Simulation summary

## low-density non-crystalline InGaZnO4 (mass density 5.24 g/cm³), O atom (bonded to 3 In and 1 Ga; 3.31 Å from the defect) at interstitial H (charge +1; as a hydroxyl; nearest metals In at 2.4 Å, In at 2.6 Å, Ga at 2.9 Å, Ga at 3.0 Å and Zn at 3.2 Å)
LAK on r2SCAN geometries results
remark: such values missed their lab check; a learned potential made the glass; the sign means little, as η is near 1
¹⁷O C_Q: 2.59 MHz